| compound | symmetry | functional | volume [Å³/atom] |
|---|---|---|---|
| ScHf2Pt3 | P4/mmm | DFT-HSE06 | 18.6 |